Simulation summary

- CaPdIn₄ (100) [No. 63], top layer CaPdIn₄, then CaPdIn₄: r2SCAN vacuum work function 4.06 eV
- TiSn₉O₂₀ [No. 12], fluorine atom occupying an oxygen lattice site (FO), site 4i at 0.06 0 0.25, in the growth that favours it most: r2SCAN with HSE06 band edges (remark: further charges may be stable) defect formation energy at the valence band maximum (q = +1) -2.69 eV, defect formation energy at the valence band maximum (q = 0) 0.09 eV
- B19 Mg₀.₅Cd₀.₅ (100), top layer MgCd, then MgCd: r2SCAN surface energy γ 0.58 J/m²
- 2H-MoSeS, self-trapped hole polaron: r2SCAN+rVV10 (remark: no self-trapped carrier was found) polaron binding energy 0.00 eV
- NaAlSiO4 [Pca21], O vacancy, site 4a at 0.24 0.35 0.4, in the growth that favours it most: r2SCAN with HSE06 band edges (remark: further charges may be stable) defect formation energy with E_F halfway between the VBM and CBM 1.41 eV
- quartz (SiO₂) [No. 154], carbon–arsenic defect pair (CO–AsSi): HSE06 (remark: As_Si–C_O can rearrange into a lower defect; the host may rearrange around As_Si–C_O(+2)) binding energy (isolated defects minus complex) for (As_Si-C_O)²⁺ formed from As_Si⁺ + C_O⁺ 1.19 eV
- CuAu-ordered GaAlN2 [P-4m2], Si on Al's site: r2SCAN with HSE06 band edges ε(+/0) − E_v 4.12 eV, E_c − ε(+/0) 0.05 eV
- ordered AgTe₀.₅S₁.₅ [No. 9], antimony atom occupying a tellurium lattice site (SbTe): r2SCAN with HSE06 band edges ε(+/-) − E_v 0.40 eV, E_c − ε(+/-) 1.87 eV
- Mg3Ta2Al18 [Fd-3m], (110) surface, ending in 3 Al over 2 Al: r2SCAN vacuum work function 4.15 eV
- MnGeO₃ ilmenite, oxygen vacancy hopping, ion charge: -2, path: the easiest: HSE06 on a learned potential's paths migration energy barrier 0.71 eV
- Sr₃As₄ [No. 43], tin atom occupying an arsenic lattice site (SnAs), site 16b at 0.09 0.5 0.0: r2SCAN+rVV10 with HSE06 band edges ε(0/-) − E_v 0.61 eV, E_c − ε(0/-) 0.54 eV
- Al4GeO8 [C2/m], (20-1) surface, ending in O over Al: r2SCAN surface relaxation Δz of the outer O atoms (relative to the slab center, outward positive) 0.01 Å
- SrCuScSe2S [Cmcm], La on Sr's site: r2SCAN with HSE06 band edges (remark: further charges may be stable) ε(+/0) − E_v 1.59 eV, E_c − ε(+/0) 0.03 eV
- Ga₂AlSb₃ [No. 119], magnesium atom occupying an aluminum lattice site (MgAl): HSE06 ε(0/-) − E_v 0.02 eV, E_c − ε(0/-) 1.16 eV
- Nb₃Si (110) [No. 82], top layer Nb, then Nb and Nb: r2SCAN vacuum work function 3.71 eV
- Sm(IO₃)₃ [No. 14], erbium atom occupying a samarium lattice site (ErSm), in equilibrium with the phases into which the crystal would decompose: r2SCAN with HSE06 band edges defect formation energy at the valence band maximum (q = 0) 0.17 eV, defect formation energy at the valence band maximum (q = -1) 4.35 eV, defect formation energy at the valence band maximum (q = -2) 7.53 eV
- Pd₂Zn [No. 62], neutral zinc vacancy (VZn), Zn-rich: r2SCAN defect formation energy 2.39 eV
- InGaZnO4 [P2/m], vacancy of Ga next to interstitial H, an ordered alloy: HSE06 (remark: the host may rearrange around v_Ga(0); v_Ga can rearrange into a lower defect) binding energy (isolated defects minus complex) for E_F = E_v + E_g/2 2.26 eV
- Na₂Cu₄S₃ [No. 12], phosphorus atom occupying a sulfur lattice site (PS), site 4i at 0.03 0 0.77, in the growth that favours it most: r2SCAN with HSE06 band edges defect formation energy at the valence band maximum (q = 0) 0.62 eV, defect formation energy at the valence band maximum (q = -1) 0.82 eV
- Ti₃CuO (010) [No. 63], top layer Ti, then 2 O and, on the other side, top layer 2 Ti, then 2 Cu: r2SCAN surface energy averaged over both terminations 2.35 J/m², mean surface stress (f_xx + f_yy)/2 (tension positive) 2.4 N/m
- NaPt₃B (101̄1) [No. 191], top layer half a plane of Na, then 3 Pt: r2SCAN vacuum work function 4.13 eV
- CdInICl₂ [No. 11]: r2SCAN+rVV10 Cd–Cl nearest-neighbor distance 2.46 Å, Cd–I nearest-neighbor distance 2.81 Å, In–Cl nearest-neighbor distance 3.11 Å
- rock-salt VN [No. 225], Au in dilute solid solution: r2SCAN (remark: it replaces N; with a chemical potential of -1.58 eV for the replaced atom) heat of solution with respect to the pure elemental solute 4.96 eV
- Y₃C [No. 71]: r2SCAN+rVV10 layer thickness d (between outermost atomic centres) 3.31 Å, layer-to-layer distance in the crystal 5.66 Å, closest atomic contact between neighboring layers 3.86 Å
- GaNbO₄ [No. 12], tungsten atom occupying a niobium lattice site (WNb): r2SCAN with HSE06 band edges (remark: further charges may be stable) ε(+/0) − E_v 4.12 eV, E_c − ε(+/0) 1.00 eV
- Li3NbO4 [I-43m], (310) surface, ending in LiO (out of Li3NbO4) over half a plane of Li4O4, Li2NbO3 (out of Li3NbO4) and Li2NbO3, from the bulk band edges: HSE06 CBM depth below vacuum 1.77 eV
- La3CuO6 [P2/m], neutral Cu vacancy, Cu-rich: r2SCAN defect formation energy 4.35 eV
- chalcopyrite BeSnAs2 [I-42d], Sn on As's site: r2SCAN with HSE06 band edges number of unpaired electrons (q = +1) 0.00, number of unpaired electrons (q = 0) 1, number of unpaired electrons (q = -1) 0.00
- CaAsO₃ (100) [No. 2], top layer 2 O, then O: r2SCAN surface energy γ 0.42 J/m²
- AlSiSe₃ (101̄3) [No. 162], top layer Se, then Se, half a plane of Si, Se, Al, Se and Se: r2SCAN+rVV10 surface relaxation Δz of the outer Se atoms (relative to the slab center, outward positive) -0.08 Å
- Cu₃NbSe₂S₂ [No. 35], magnesium atom occupying a copper lattice site (MgCu), site 4c at 0.25 0.25 0.48: r2SCAN with HSE06 band edges (remark: further charges may be stable) ε(+/0) − E_v 1.61 eV, E_c − ε(+/0) 0.71 eV
- Sc₄Mg₃Ga (001) [No. 123], top layer Sc, then Ga: r2SCAN vacuum work function 3.46 eV